DFT results

According to rev-vdW-DF2, the decomposition of adsorbed Al(CH3)3 to adsorbed Al(CH3)2 and CH3 over Al/Ni-terminated NiAl(110) with 22.4 preadsorbed nickel atoms per square nanometer (periodic surface cell of 0.94 square nanometres) (remark: this method puts whole depositions too far uphill; the surface itself rearranges; the program warned about an electronic state; the layer rearranges into a higher form than its reference, and a lower one may exist; an adsorbed state may be short-lived; the layer rearranges into a lower form than its reference) has a reaction energy at infinite separation of the adsorbed species of -0.20 eV.

According to rev-vdW-DF2//r2SCAN+rVV10, the etch step (*N)2Si(OH)2 + H2O(g) + H2O(g) → (*N)Si(OH)3 + *NH + H2O(g) (H2O breaking the Si-N back bond, with a second H2O as the proton's relay; once the site has reacted with 1 H2O) on amorphous Si3N4 with NH2 and NH surface densities of 4.3 and 4.3 nm⁻² (fourfold-coordinated Si, initially 1.63/1.66 Å from its O neighbors and 1.75/1.79 Å from its N neighbors, 1.75 Å bond dissociates, 1.16 nm² simulation cell) (remark: not checked against measurements; its edge-sharing tetrahedra may be unusually reactive; one patch of a glass that a learned potential made; one site of one small amorphous model; the surface is metastable, as it has a lower form) has a ΣE(isolated products) − ΣE(isolated reactants) of 0.54 eV and a relative energy of the adsorbed product state (separated reactants = 0) of 0.21 eV.

According to r2SCAN+rVV10//rev-vdW-DF2, SiH2I2* → SiH2I* + I* on NiSi2(111), Si-terminated, 5.2 CH2CHCH2 nm⁻² precoverage (periodic surface cell of 1.15 square nanometres) (remark: not checked against measurements; the surface itself rearranges; the layer has a lower arrangement that the search missed; the search may have missed a lower arrangement of the layer) has a reaction energy at infinite separation of the adsorbed species of -0.63 eV.

According to PBE0-D3(BJ) on r2SCAN+rVV10 geometries, the reaction Ta-N + HBr → Ta-Br + H-N of one molecule with one Ta-N bond in amorphous Ta3N5 (at one 2 Å bond picked for a low transition state, with the attacked Ta bonded to 5 N, and the leaving N to 3 Ta at angles of 113° and 137° to the bond) (remark: the same calculation in r2SCAN+rVV10 missed its lab check on reaction energies; a learned potential made the glass; other bonds change too; the search is unsure in glasses with a metal; the molecule splits at another bond first; the attacked bond doesn't fully break) has a product-state energy with the free molecule plus empty glass as the zero of energy (negative = more stable) of -0.14 eV.

At the optB88-vdW//rev-vdW-DF2 level, CH3CH2I* → C2H5* + I* on Ru(0001) with 1.3 2,3-dimethylbutadiene molecules per nm² preadsorbed (1.59 nm² cell, dmbd: 2,3-dimethylbutadiene) (remark: not checked against measurements) shows a reaction energy at infinite separation of the adsorbed species of -1.38 eV.

According to rev-vdW-DF2, the reaction Zr(N(CH3)2)2(Cp)* → Zr(N(CH3)2)2* + (Cp)* on Al-terminated D023-ZrAl3(110) (remark: this method puts whole depositions too far uphill) has a reaction energy at infinite separation of the adsorbed species of 0.88 eV.

At the RPBE//rev-vdW-DF2 level, SiCl2N(CH3)2(ads) → SiClN(CH3)2(ads) + Cl(ads) on NiSi(010) (Ni/Si termination, b < a < c) (remark: not checked against measurements) shows a reaction energy at infinite separation of the adsorbed species of -0.80 eV.

At the RPBE//rev-vdW-DF2 level, the formation of HCOO* and H* from HCOOH* on the Mo(321) slab with Cp preadsorbed at a surface density of 2.4 nm⁻² (periodic surface cell of 1.67 square nanometres) (remark: not checked against measurements; the layer has a lower arrangement that the search missed) shows a reaction energy at infinite separation of the adsorbed species of -1.37 eV.